First-principles data

initially bare 4H-SiC(11-20), after adsorbing 1.9 Cl per nm², 1.07 nm² cell | r²SCAN+rVV10 (remark: this method missed its lab check on level shifts) | change in vacuum level on surface modification, aligned to the potential in the slab interior 0.25 eV